Computed values

- MgTiB4 in P6/mmm, C substituting for B, 2.78% C: LDA density of states within about 0.4 eV of the Fermi level 0.175 states/eV per atom
- orthorhombic ordered TaAs0.5P0.5 in Imm2, #44, (010) facet, 10.2 Å thick: PBEsol work function 4.74 eV
- rhombohedral graphite (carbon), nanosheet, 1-layer slab: LDA cleavage energy 0.16 J/m2
- zinc-blende indium mononitride, (110) facet, 7.1 Å thick: HSEsol theoretical smallest direct gap 1.309 eV [expt.: bulk InN (zincblende, F-43m): band gap = 0.61 eV (direct)]
- triclinic ZrSnGeSiO8 in P-1, #2: PBE volume 10.9 Å³/atom
- Ni-Fe compound NiFe, (101) slab, ~10 Å thick, outermost Fe replaced by Mn: PBEsol mean distance to the nearest neighbour 2.443 Å, height between the outermost atoms 8.313 Å
- orthorhombic ordered Ta0.75Nb0.25N in Cmm2, #35, neutral antisite niobium on the tantalum sublattice (site 1 of 2), calculated in a cell of 32 atoms: PBE mean outward shift of the defect site's first shell of neighbours 0.011 Å, largest shift of a host atom 0.013 Å
- WMoO6 in P4mm: PBE lattice constant a 5.314 Å, lattice constant c 4.106 Å
- PbI2 (plumbous iodide), bismuth dopant on a lead site in a sheet, 1 in every 12 substituted: PBEsol lattice constant a 4.591 Å, height between the outermost atoms 3.695 Å, mean distance from the doped site to its 6 nearest neighbours 3.153 Å, change in area per atom 2.293 %
- Mg2CdHg2S5 in I-4m2: SevenNet-l3i5+D3(BJ) (machine-learned potential) shear modulus (Hill average) 13.76 GPa, Young's modulus (Hill average) 38.14 GPa, elastic constant C11 79.53 GPa, elastic constant C12 39.01 GPa, elastic constant C13 50.14 GPa, elastic constant C33 63.36 GPa
- rhombohedral ordered Ge0.75Si0.25 in R-3m, #166, (10-11) facet, 3.4 Å slab, dangling bonds saturated with H: PBEsol ionization potential 5.15 eV
- tetragonal CrN (chromium(III) nitride) in I4/mmm, #139, neutral vacancy on the nitrogen sublattice, in the chromium-rich limit, using a cell of 32 atoms: MACE-MPA-0 (machine-learned potential) formation energy -0.91 eV